Crystal & Space group & Case & Method & Work function Φ [eV] \\
\hline
Ti5In2Bi & I4/mmm & (100) surface, 10.4 Å film & r2SCAN+rVV10 & 4.14 \\